First-principles data

Formula; System; Method; Remark; Result
porous OSG low-k dielectric (SiCOH) with Si:CH3 = 3:2 (represented by Si27C18O45H54); one CH4 molecule, energetically preferred site in one glass model, centered 2.91 Å from the nearest atom of the unperturbed network, closest approach H–H at 2.51 Å, guest at rest; r2SCAN+rVV10; the glass is a bond-switching model; "harmonic wavenumber of the guest with the glass held still (7th highest mode) 1320 cm-1; harmonic wavenumber of the guest with the glass held still (8th highest mode) 1310 cm-1; harmonic wavenumber of the guest with the glass held still (9th highest mode) 1300 cm-1; harmonic wavenumber of the guest with the glass held still (10th highest mode) 140 cm-1; harmonic wavenumber of the guest with the glass held still (11th highest mode) 130 cm-1; harmonic wavenumber of the guest with the glass held still (12th highest mode) 100 cm-1"
hydrogenated amorphous carbon (a-C:H) with 36% H (modelled as C96H54); one CH4 molecule, at one cell's lowest site, centred 2.32 Å from the nearest atom of the undisturbed glass, closest contact H to H 1.84 Å, at rest; r2SCAN+rVV10; the glass is a bond-switching model; "harmonic wavenumber of the guest with the glass held still (highest mode) 3210 cm-1; harmonic wavenumber of the guest with the glass held still (2nd highest mode) 3190 cm-1; harmonic wavenumber of the guest with the glass held still (3rd highest mode) 3150 cm-1; harmonic wavenumber of the guest with the glass held still (4th highest mode) 3040 cm-1; harmonic wavenumber of the guest with the glass held still (5th highest mode) 1550 cm-1; harmonic wavenumber of the guest with the glass held still (6th highest mode) 1550 cm-1"
amorphous SiCN:H dielectric whose H atomic fraction is 21% (represented by Si46N32C26H28); one Kr atom, at the limiting constriction of one cell, ringed by 6 Si, 3 C and 3 N atoms, centre 0.7 Å from the nearest atom of the unperturbed matrix, nearest contact Kr–H at 2.34 Å, in the transition state; r2SCAN+rVV10; "the glass is a bond-switching model; bonds of the glass change"; "harmonic wavenumber of the guest with the glass held still (highest mode) 260 cm-1; harmonic wavenumber of the guest with the glass held still (2nd highest mode) 180 cm-1"
compacted SiO2 glass; one NO molecule, saddle-point configuration at one amorphous cell's Si8O8 ring bottleneck, nearest atom 1.68 Å from the center in the gas-free matrix, minimum penetrant–matrix distance N–O 2.36 Å; r2SCAN+rVV10; "the glass is a bond-switching model; the search can miss sites where the gas takes an electron or reacts; a lower path may be missing"; "harmonic wavenumber of the guest with the glass held still (highest mode) 1950 cm-1; harmonic wavenumber of the guest with the glass held still (2nd highest mode) 330 cm-1; harmonic wavenumber of the guest with the glass held still (3rd highest mode) 280 cm-1; harmonic wavenumber of the guest with the glass held still (4th highest mode) 240 cm-1; harmonic wavenumber of the guest with the glass held still (5th highest mode) 170 cm-1"
amorphous GeS2; one Ar atom, at one cell's bottleneck, centred 2.53 Å from the nearest atom of the undisturbed glass, closest contact Ar to S 3.02 Å, at the transition state; r2SCAN+rVV10; "a learned potential made the glass; the top is approximate, as no saddle converged"; "harmonic wavenumber of the guest with the glass held still (highest mode) 150 cm-1; harmonic wavenumber of the guest with the glass held still (2nd highest mode) 110 cm-1"
sp²-bonded amorphous BN; one HF molecule, energetically preferred site in one glass model, centered 2.72 Å from the nearest atom of the unperturbed network, closest approach H–N at 1.74 Å, guest at rest; r2SCAN+rVV10; "the glass is a bond-switching model; for the intact gas, which may also react with the glass"; "harmonic wavenumber of the guest with the glass held still (highest mode) 3080 cm-1; harmonic wavenumber of the guest with the glass held still (2nd highest mode) 890 cm-1; harmonic wavenumber of the guest with the glass held still (3rd highest mode) 820 cm-1; harmonic wavenumber of the guest with the glass held still (4th highest mode) 180 cm-1; harmonic wavenumber of the guest with the glass held still (5th highest mode) 110 cm-1; harmonic wavenumber of the guest with the glass held still (6th highest mode) 60 cm-1"
fluorinated silicate glass (SiOF) containing 7 at.% F (Si36F8O68 cell); one H2O molecule, saddle-point configuration at one amorphous cell's Si8O8 ring bottleneck, nearest atom 2.32 Å from the center in the gas-free matrix, minimum penetrant–matrix distance H–O 1.85 Å; r2SCAN+rVV10; the glass is a bond-switching model; "harmonic wavenumber of the guest with the glass held still (7th highest mode) 250 cm-1; harmonic wavenumber of the guest with the glass held still (8th highest mode) 140 cm-1"
amorphous SiOCN (hydrogen content 11 at.%, cell composition Si40O40N18C10H14); one CH4 molecule, at one cell's bottleneck, in a ring of 11 Si, 2 C, 2 N and 7 O atoms, centred 2.29 Å from the nearest atom of the undisturbed glass, closest contact H to H 1.88 Å, at the transition state; r2SCAN+rVV10; the glass is a bond-switching model; "harmonic wavenumber of the guest with the glass held still (13th highest mode) 250 cm-1; harmonic wavenumber of the guest with the glass held still (14th highest mode) 190 cm-1"
OSG (SiCOH) with one methyl group per three Si atoms (modeled as Si30C10O55H30); one triplet O2 molecule, energetically preferred site in one glass model, centered 2.71 Å from the nearest atom of the unperturbed network, closest approach O–H at 2.76 Å, guest at rest; r2SCAN+rVV10; "the glass is a bond-switching model; the search can miss sites where the gas takes an electron or reacts"; "harmonic wavenumber of the guest with the glass held still (highest mode) 1640 cm-1; harmonic wavenumber of the guest with the glass held still (2nd highest mode) 110 cm-1; harmonic wavenumber of the guest with the glass held still (3rd highest mode) 70 cm-1; harmonic wavenumber of the guest with the glass held still (4th highest mode) 60 cm-1; harmonic wavenumber of the guest with the glass held still (5th highest mode) 30 cm-1"
Al3O3N (amorphous); one H2 molecule, energetically preferred site in one glass model, centered 2.27 Å from the nearest atom of the unperturbed network, closest approach H–O at 2.07 Å, guest at rest; r2SCAN+rVV10; "a learned potential made the glass; for the intact gas, which may also react with the glass"; "harmonic wavenumber of the guest with the glass held still (highest mode) 4270 cm-1; harmonic wavenumber of the guest with the glass held still (2nd highest mode) 850 cm-1; harmonic wavenumber of the guest with the glass held still (3rd highest mode) 660 cm-1; harmonic wavenumber of the guest with the glass held still (4th highest mode) 550 cm-1; harmonic wavenumber of the guest with the glass held still (5th highest mode) 460 cm-1; harmonic wavenumber of the guest with the glass held still (6th highest mode) 310 cm-1"
BPSG oxide with atomic ratios B/Si = 3/14 and P/Si = 2/14 (simulation cell Si28B6P4O75); one CO2 molecule, at one cell's bottleneck, in a ring of 6 Si, 2 B and 8 O atoms, centred 2.46 Å from the nearest atom of the undisturbed glass, closest contact O to O 2.51 Å, at the transition state; r2SCAN+rVV10; the glass is a bond-switching model; "harmonic wavenumber of the guest with the glass held still (7th highest mode) 210 cm-1; harmonic wavenumber of the guest with the glass held still (8th highest mode) 150 cm-1"
SiOₓ (amorphous, x = 1.75, cell formula Si40O70); one H2O molecule, energetically preferred site in one glass model, centered 2.82 Å from the nearest atom of the unperturbed network, closest approach H–O at 2.11 Å, guest at rest; r2SCAN+rVV10; the glass is a bond-switching model; "harmonic wavenumber of the guest with the glass held still (7th highest mode) 160 cm-1; harmonic wavenumber of the guest with the glass held still (8th highest mode) 130 cm-1; harmonic wavenumber of the guest with the glass held still (9th highest mode) 80 cm-1"